DFT results

γ-indium monoselenide, Au interstitial (Auᵢ), μ_i = μ_i(pure element) for every species
functional: r2SCAN+rVV10 with HSE06 band edges
remark: a lower state may be missing; not checked against measurements
defect formation energy at mid-gap: 1.31 eV
ground-state defect charge for E_F − E_V = E_g/2: 1 e

near-interface Ga vacancy, Si₃N₄ on the polar faces of Al₀.₂₅Ga₀.₇₅N, 3.9 Å deep in Al₀.₂₅Ga₀.₇₅N from interface 2, the N-polar (000-1) face of Al₀.₂₅Ga₀.₇₅N in contact with Si₃N₄, 4-fold N coordinated
functional: HSE06
remark: one site in one model; the defect moves or rebonds away from this site; not converged with the cell's size; this method missed its lab check
(-2/-3) charge transition level above the VBM of Al₀.₂₅Ga₀.₇₅N: 2.61 eV
thermodynamic transition level (-2/-3), energy below the conduction band edge of Al₀.₂₅Ga₀.₇₅N: 1.11 eV
defect level (-2/-3) above E_V of a-Si₃N₄: 2.18 eV
separation between the amorphous Si₃N₄ conduction-band edge and the -2/-3 trap level, E_C − E_t: 2.27 eV

amorphous In-Ga-Zn-O (In:Ga:Zn = 2:1:2), In atom (with a share of the trapped electrons; neighbours O at 2.16, 2.27, 2.27 and 2.36 Å; nearest metal In at 3.04 Å; 1.6 Å from the defect) at an O vacancy with one H 2.3 Å away (charge -1; as H on metal; the missing O was bonded to 2 In and 1 Zn; the metals nearest to the vacant site are In at 1.6 Å, In at 1.8 Å, Zn at 2.3 Å, Zn at 2.8 Å and Zn at 3.3 Å)
functional: LAK ΔSCF on r2SCAN geometries
remark: not checked against measurements; a learned potential made the glass; metals trap two of the electrons, and in HSE06 such forms are almost never as stable as charge +1; without the cell's charged background, about 0.2 eV higher per unit of positive charge
XPS chemical shift ΔE_b of the In 3d level relative to its mean in the defect-free film: -0.06 eV

monoclinic zirconium dioxide, Zr-site Ta paired with an O interstitial (Ta_Zr–Oᵢ), charge 0, spin 1/2, about C1 symmetry, nucleus: Zr with 8 O at 2.08 to 2.36 Å, 2.11 Å from the atom with the most spin
functional: DD-PBE0 on HSE06 geometries
remark: this charge is never the stable one; the isotropic part lacks core polarization
anisotropic component (A∥ − A_iso)/2 of the ⁹¹Zr hyperfine tensor: 0.36 MHz

the reaction Co(EtCp)2* → Co(EtCp)* + (EtCp)* on Si-terminated CoSi2(111) precovered with 5.4 Cl per nm², 1.49 nm² cell
functional: r2SCAN+rVV10//rev-vdW-DF2
remark: the same calculation in rev-vdW-DF2 missed its lab check on clean surfaces' barriers; includes a transfer of charge that depends on the cell, and is probably overstated; the saddle has no imaginary mode on a rigid slab; DFT didn't follow the whole path; the saddle is mainly another motion than the bond's breaking
forward activation barrier from the adsorbed reactant: 2.05 eV

Ir(111)-(2×2) with 0.25 ML of O in fcc sites, surface Ir atom (bonded to 9 Ir, and to I of the adsorbate; 1.2 Å below the adsorbate-free surface's top heavy atom; one of 5 alike) beside reacted TiI4 (split into I3Ti (on Ir and O) and I (on Ir)), adsorbed at an areal density of 0.98/nm²
functional: RPBE ΔSCF on r2SCAN+rVV10 geometries
remark: its lab check passed, but had no case like this; other products may be lower
E_B(Ir 4f7/2) (E_F = 0, calibrated to one experimental line): 60.45 eV
Ir 4f7/2 core-level shift with respect to the substrate line: -0.36 eV

polar o-phase (Pca21) Hf₀.₅Zr₀.₅O₂ (100) film with 6 layers of metal ions and vacuum on both sides, polar axis along c, alternating Hf and Zr planes, 2 H₂O adsorbed per 26 Å² surface cell on each side
functional: r2SCAN+rVV10
remark: not checked against measurements
average bond length of 2-fold coordinated O at the negative polar surface: 2.01 Å
Bader charge averaged over O atoms bound to 2 cations on the face with negative polarization charge: -1.26 e

NiCp(NO) adsorbed on Si-terminated NiSi2(111) precovered with 7.8 Cl per nm², surface cell area 1.15 nm²
functional: r2SCAN+rVV10//rev-vdW-DF2
remark: the same calculation in rev-vdW-DF2 missed its lab check on clean surfaces; an adsorbed state may be short-lived; it binds differently on the clean surface
change in adsorption energy relative to the clean surface (positive = weaker binding): 1.47 eV

gas-phase ligand metathesis Sc(N(CH₃)₂)3 + Si₂H₆ → ScH(N(CH₃)₂)2 + CH₃N(CH₃)SiH₂SiH₃
functional: transition-state theory with Eckart tunneling on ωB97M-V//ωB97X-D3(BJ)
remark: not checked against measurements; overstated, as the saddle lies below the reactants
log10 rate constant (cm3 molecule-1 s-1, 100 °C, high-P limit): -15.7
log10 rate constant (cm3 molecule-1 s-1, 200 °C, high-P limit): -14.1
log10 rate constant (cm3 molecule-1 s-1, 300 °C, high-P limit): -13.4
log10 rate constant (cm3 molecule-1 s-1, 400 °C, high-P limit): -13.4

(Ba, Ta) co-doped monoclinic HfO₂ (P21/c) with 3.12% Ba and 6.25% Ta on the cation sites, no applied stress, one SQS realization with cell contents Hf₂₉Ta₂BaO₆₄
functional: r2SCAN+rVV10
Z*(Ta), mean: 6.16 e
Z*(Hf), mean: 5.17 e
Z*(Ba), mean: 2.89 e
Z*(O), mean: -2.58 e

a-Ga-Zn-O (cation ratio Ga:Zn = 5:1), Ga atom (bonded to 4 O at 1.81 to 1.88 Å), no defects, quench #3
functional: LAK on r2SCAN geometries
remark: such values missed their lab check; a learned potential made the glass
gallium-71 quadrupolar coupling C_Q: 23.9 MHz

gas-phase dissociative electron attachment e⁻ + ScH(OiPr)2 → Sc(OiPr)2⁻ + H
functional: ωB97M-V//ωB97X-D3(BJ)
remark: not checked against measurements
minimum energy thermochemically required for the reaction at 0 K: 2.43 eV

a single W adatom on Nb(100)
functional: transition-state theory on PBEsol with r2SCAN+rVV10's prefactor
remark: the same calculation in r2SCAN+rVV10 missed its lab check on barriers
hop frequency per pathway in the easiest direction at 25 °C: 8.9e-12 s⁻¹
hop frequency per pathway in the easiest direction at 100 °C: 4.8e-07 s⁻¹
hop frequency per pathway in the easiest direction at 250 °C: 0.12 s⁻¹
hop frequency per pathway in the easiest direction at 400 °C: 120 s⁻¹

a-InGaZnO₄ terminated by OH at an areal density of 6.9 nm⁻², band of the bend of OH bonded to In and Zn (the higher in wavenumber of 2 such; one mode per cell) at the reacting site before the step O-H* + O-SiH2(NEt2)* → (O)2SiH2* + HNEt2 (earlier: SiH2(NEt2)2 binds at O-H and loses NEt2 as HNEt2), cell area 1.2 nm²
functional: rev-vdW-DF2
remark: such values missed their lab check in r2SCAN+rVV10; one small patch, and a learned potential made the glass
harm. freq.: 892 cm^-1

I atom on Si-terminated IrSi(011) with axes b < a < c and an existing I coverage of 8.9 nm⁻², surface cell area 1.57 nm²
functional: rev-vdW-DF2
remark: the layer rearranges into a higher form than its reference, and a lower one may exist
net adsorbate charge (Bader partitioning of the electron density): 0.05 e
work function change upon adsorption, ΔΦ: -0.06 eV
harmonic ν_max of the adsorbate: 150 cm^-1

a-In-Ga-O (cation ratio In:Ga = 2:1), O atom (bonded to 4 In; 3.24 Å from the defect) at an O vacancy (charge 0; the missing O was bonded to 3 In; nearest metals In at 1.6 Å, In at 1.9 Å, In at 2.3 Å, In at 3.3 Å and In at 3.5 Å)
functional: HSE06 on r2SCAN geometries
remark: such values missed their lab check; a learned potential made the glass
¹⁷O quadrupole coupling C_Q (eQV_zz/h): 1.58 MHz